Ti2Ru3Al (P4/mmm), +3.6% biaxial strain in the (001) plane, other dimensions held / HSE06 / energy relative to the unstrained cell 60.26 meV/atom / mean in-plane stress, positive in tension 17.57 GPa
PbGe₇ (No. 25) / PBEsol / bulk modulus 59 GPa
Na₂TeBr₄I₂ (No. 87) / r²SCAN-L / calculated band gap 1.67 eV
Mg2BN2Cl (C2/c) / PBEsol / calculated smallest direct gap 3.840 eV
Mg4Zn4S7Se (P3m1) / r²SCAN+SOC / mean electron effective mass 0.22 electron masses
NiPdAg₂O₄ (No. 10), +2% isotropic strain within the (001) plane / r2SCAN / longest distance from Ag to its first shell of neighbours 2.157 Å / strain normal to the (001) plane -2.054 %
rhombohedral KNbO3 (R3m), +1% biaxial strain in the (10-10) plane, other dimensions held / HSE06 / calculated smallest direct gap 4.774 eV
SrAuH₃ (No. 160) / r²SCAN+rVV10 / hole mass (harmonic mean over directions) 0.817 m_e
Ba4PBiO (I4mm), +0.75% shear strain between [100] and [001] / HSEsol (remark: without LO-TO splitting) / highest zone-center phonon frequency 292 cm⁻¹
SrB₂SiS₆ (No. 1) / r²SCAN+D4 / mean electronic relative permittivity 5.444 / long-wavelength refractive index (mean over directions) 2.333
AlNi₃Pt₄ (No. 139) / LAK / density of states within about 0.4 eV of the Fermi level 0.678 states/eV per atom / spin polarisation near the Fermi level -57.36 % / largest spin moment on one atom 1.064 μB
TiSnGe₂O₈ (No. 44) / r2SCAN / calculated smallest direct gap 2.178 eV
KNa2AuSe2 (Pnnm) / r²SCAN50+SOC / calculated band gap 5.64 eV
CoTe5 (P2/m) / BEEF-vdW (remark: doubtful; without LO-TO splitting) / highest zone-center phonon frequency 200 cm⁻¹
Rb2Zn2OSe2 (C2/m), +2% uniaxial strain along [100] / PBEsol / volume 23.7 Å³ per atom
Sc₂In₃YN₆ (No. 12) / PET-OMAD-S (machine-learned potential) / volume 12.4 Å³ per atom
V (Im-3m), -0.75% uniaxial strain along [111] / r²SCAN+rVV10 / resistivity times mean free path, ρλ (along c) 3.532 10⁻¹⁶ Ω m² / energy relative to the unstrained cell 0.173 meV/atom / uniaxial stress, positive in tension -0.399 GPa
Ga₂Al₂PSbAs₂ (No. 42) / PET-OMat-S (machine-learned potential) / shear modulus (Hill average) 37.85 GPa / Young's modulus (Hill average) 94.22 GPa / highest zone-centre vibration of the computed cell 394.8 cm⁻¹ / energy of mixing from Ga2Al2PAs3 and Ga2Al2PSb3 in the Fmm2 structure 8.349 meV/atom / Poisson's ratio (Hill average) 0.245 / Vickers hardness (empirical estimate) 5.715 GPa
Al₃P₂As (No. 119) / PBEsol / hole mass (harmonic mean over directions) 0.306 m_e / shear modulus (Hill average) 43.55 GPa / Young's modulus (Hill average) 111.0 GPa / elastic constant C11 149.0 GPa / elastic constant C12 34.82 GPa
Bi₂OS₂ (No. 12) / SevenNet-0+D3(BJ) (machine-learned potential) (remark: without LO-TO splitting) / highest zone-center phonon frequency 476 cm⁻¹
orthorhombic VIr, +2.4% strain along the [010] axis, no transverse cell relaxation / r2SCAN / density of states within about 0.2 eV of the Fermi level 0.537 states/eV per atom / mean Fermi velocity 2.986 10⁵ m/s / energy relative to the unstrained cell 10.49 meV/atom / uniaxial stress, positive in tension 10.06 GPa
GaAl₃As₃Bi (No. 25) / PBEsol (remark: doubtful) / hole mass (harmonic mean over directions) 0.102 m_e
Mg₂Sc₂Cu₃Zn (No. 115) / SG4 / volume 16.1 Å³ per atom
Mg6InAl (P4/mmm) / PBEsol / volume 21.4 Å³ per atom
In₅N₂PAs₂ (No. 160) / PBEsol / bulk modulus 73 GPa
RbTlCuAuI4 (C2) / r²SCAN0 / volume 40.1 Å³ per atom
Na2TiTeO6 (R3), -0.8% biaxial strain in the (0001) plane / M05 / calculated smallest direct gap 5.595 eV
Ba₂CoO₃ (No. 71) / LDA (remark: doubtful) / largest spin moment on one atom 1.347 μB
LaTaO₄ (No. 88), +3.6% isotropic strain within the (001) plane / r2SCAN / energy relative to the unstrained cell 26.22 meV/atom / mean in-plane stress, positive in tension 7.607 GPa
LiAg₂BiCl₆ (No. 146) / r2SCAN / static dielectric constant 16.3
Ti₄CuAgAl₆ (No. 12) / SOGGA / formation energy -0.37 eV per atom
Au₅In (No. 189) / SevenNet-0 (machine-learned potential) (remark: doubtful: it relaxed to a cell whose proportions differ from the given one's by over 8%) / lowest optical phonon at the zone centre (negative if imaginary) 29.25 cm⁻¹